Calculated properties

Task: estimate the DFT-r2SCAN result for Fe2Pb (space group P-3m1).
Answer: density of states within about 0.2 eV of the Fermi energy 0.644 states/eV per atom, degree of spin polarisation around E_F -53.01 % and largest atomic spin magnetic moment 2.996 Bohr magnetons

Task: estimate the PET-MAD-S 1.6+D3(BJ) (machine-learned potential) result for CO2-III (space group Cmce) (+0.75% biaxial strain in the (010) plane).
Answer: E(ε) − E(0) 0.098 meV atom⁻¹ and avg. in-plane stress (+ = tension) 0.122 GPa

Q: What does DFT-PBEsol give for CsMg4SbBi2 (space group No. 123)?
A: The Debye temperature derived from elastic moduli is 179.5 K.

Q: What does PBE+U give for Ga2Co6Gd3 (space group No. 229)?
A: The formation enthalpy is -0.28 eV per atom.

Task: estimate the DFT-PBEsol result for ordered Al0.5Ga0.5N (space group No. 156) (ordered, space group P3m1, 12% unlike pairs).
Answer: atomic volume 10.9 Å³ per atom

Q: What does DFT-HSE06 give for stannite ZnAg2SiSe4 (space group No. 121) (biaxially strained by -0.5% in the (001) plane)?
A: The atomic volume is 24.3 Å³ per atom.

Q: What does SevenNet-0 (machine-learned potential) give for CuSr2PAs (space group No. 36)?
A: The lowest optical phonon frequency at Γ (imaginary shown as negative) is 46.05 1/cm.

Task: estimate the mBEEF result for SnSeS (space group P4/mbm) (on the lattice of PbSeS).
Answer: density of states within about 0.4 eV of the Fermi energy 0.048 states/eV per atom

Task: estimate the HSE06+D3 result for HfS2Br2 (space group No. 12) (biaxially strained by +1.5% in the (001) plane).
Answer: unit-cell edge length a 6.795 Å, b lattice parameter 12.13 Å, lattice parameter c 7.098 Å, mass density 4.894 g cm⁻³, average nearest-neighbor distance 2.413 Å and smallest first-neighbour distance of sulfur 2.047 Å

Q: What does DFT-r2SCAN give for Cu2Ag2EuBaGe4 (space group No. 21)?
A: The net magnetization is 0.68 μ_B/atom.

Task: estimate the mBJ result for 8H-SiC (space group P63mc).
Answer: hole effective mass (harmonic mean over directions) 0.628 mₑ
As measured, SiC (alpha, wurtzite, P63mc) has a hole mass of 1 m_e (300 K).

Q: What does SevenNet-0 (machine-learned potential) give for Si5Ge3Sn2 (space group Cm) (remark: without LO-TO splitting)?
A: The highest phonon wavenumber at q = 0 (without LO–TO splitting) is 410 1/cm.